1. low-density a-InGaZnO4 (ρ = 5.24 g/cm³), In atom (bonded to 4 O; 3.37 Å from the defect) at interstitial H (charge -1; as H on metal; nearest metals Zn at 1.7 Å, Zn at 1.8 Å, In at 3.1 Å, In at 3.4 Å and Zn at 3.7 Å): r2SCAN meta-GGA (remark: such values missed their lab check, which had only other elements; a learned potential made the glass; the structure isn't a minimum in HSE06; usually not the lowest form at this charge; includes a lasting rearrangement of the glass) ¹¹⁵In NMR quadrupolar coupling parameter C_Q -331 MHz, asymmetry η_Q of the quadrupole coupling tensor 0.58